First-principles data

Crystal & Space group & Method & Result \\
\hline
Ca3AsP & Pnma, orthorhombic & HSE06 & computed band gap 1.52 eV \\
Sr2HfS4 & P21/c, monoclinic & r2SCAN+rVV10 & bulk modulus 61 GPa \\